DFT results

Compound; Symmetry; Case; Functional; Remark; Result
B-Ta2O5; C2/c; Be on Ta's site, in the growth that favours it most, with chemical potentials relative to the elements of -4.85 eV for Be and -8.07 eV for Ta; r2SCAN with HSE06 band edges; not checked against measurements; formation energy with the Fermi level at midgap 2.74 eV
bare Mo(110); -; "reaction Ru(EtCp)2 → C14H17Ru* + H* (by C-H scission; Ru(EtCp)2 = bis(ethylcyclopentadienyl)ruthenium) at a full inhibitor layer of butanethiol (bound by BuSH → C4H9S* + ½ H2; 5.9 per nm²), 1.54 nm² cell, gas at 10 Pa"; transition-state theory on r2SCAN+rVV10; "not checked against measurements; from a constrained structure, not a true saddle; the final products' energy is unknown; the inhibitors move aside, over an unknown barrier; with estimated vibrations"; "log10(r_net / s⁻¹) per site at 150 °C, competing reactions neglected -47.9; log10(r_net / s⁻¹) per site at 250 °C, competing reactions neglected -39.0; log10(r_net / s⁻¹) per site at 350 °C, competing reactions neglected -33.0"